Computed values

| crystal | symmetry | theory | refractive index for polarisation parallel to the a-axis | index of refraction for b-polarized light | refractive index for light polarized along the c axis |
|---|---|---|---|---|---|
| BaTeS<sub>2</sub> | No. 44 | r2SCAN and r2SCAN+rVV10 | 2.273 | 2.572 | 2.324 |